{"formula": "Hg2CdTe3 (mercury cadmium telluride)", "sg": "No. 9", "xc": "HSE06+D3", "net spin moment [μB per atom]": 0.0}
{"formula": "Zn2HfO4 (zinc hafnium oxide)", "sg": "No. 91", "xc": "r²SCAN0", "theoretical VBM–CBM gap [eV]": 5.8}
{"formula": "Zr4N (zirconium nitride)", "sg": "No. 64", "case": "(010) facet", "xc": "r2SCAN", "E_surf [J/m^2]": 1.7}
{"formula": "Zr4BN", "sg": "Imma", "xc": "phonons alone in r²SCAN, at 300 K", "electron MFP at 300 K from r²SCAN [nm]": 9.1}
{"formula": "InSbTe3", "sg": "R3m", "xc": "HSE06", "theoretical lowest direct bandgap [eV]": 1.14}
{"formula": "CuWO3F2", "sg": "No. 11", "xc": "r²SCAN+U", "modulus of rigidity (G) [GPa]": 48, "Young's modulus (Y) [GPa]": 120}
{"formula": "w-aluminum nitride", "xc": "HISS", "theoretical E_g (HISS) [eV]": 6.61, "theoretical difference between the lowest direct and fundamental band gaps (E_dir − E_g) in HISS [eV]": 0.00, "lab value": "band gap = 6.2 eV (adamantine, 300 K)"}
{"formula": "TiNb2C2 (titanium niobium carbide)", "sg": "No. 166", "xc": "a learned potential, Reuss's bound at 300 K, on a structure that the potential relaxed and DFT didn't", "MLIP-predicted bulk modulus (Reuss average) at 300 K [GPa]": 232.8}